Simulation summary

At the PET-OMat-S (machine-learned potential) level, Ni2Cu4Al (space group R3m) shows a lowest optical phonon at the zone centre (negative if imaginary) of 55.88 cm⁻¹.

According to PBEsol, PuRh3 intermetallic (space group Pm-3m) (+2.4% (111) biaxial strain) has a lowest optical phonon at the zone centre (negative if imaginary) of 72.17 cm⁻¹.